DFT results

When C migration along the Ti-terminated Cu(111)/TiN(111) coincidence interface (domain-matched at 4:3 surface unit cells, 30° twist, TiN carrying strains of -2.4% and -2.4%) is calculated with r²SCAN (remark: this method missed its lab check; an idealized interface), the energy of substitutional C above the most favourable C configuration there is 1.03 eV and the interstitial C energy relative to the most stable C site there is 0.00 eV.

We ran r²SCAN on C diffusion along the coincidence interface of Ru(0001) with N-terminated TiN(111) (matched at 16:13 surface cells, rotated by 13.9°, TiN strained by 0.3% and 0.3%) (remark: this method missed its lab check; an idealized interface) and found that its energy of substitutional C above the most favourable C configuration there is 0.09 eV and its interstitial C energy relative to the most stable C site there is 0.00 eV.

When C diffusion along the coincidence interface of Cu(111) with O-terminated α-quartz SiO2(0001) (domain-matched at 4:1 surface unit cells, 0° twist, SiO2 carrying strains of 2.8% and 2.8%) is calculated with RPBE (remark: the same calculation in r2SCAN missed its lab check; an idealized interface), the energy of substitutional C above the most favourable C configuration there is 0.00 eV and the interstitial C energy relative to the most stable C site there is 0.48 eV.

We ran GGA-PBEsol on C diffusion along the coherent interface of Rh(111) with Ru(0001) (matched at 1:1 surface cells, rotated by 0°, Ru strained by -0.6% and -0.6%) (remark: the same calculation in r2SCAN missed its lab check; an idealized interface) and found that its energy of substitutional C above the most favourable C configuration there is 1.57 eV and its interstitial C energy relative to the most stable C site there is 0.00 eV.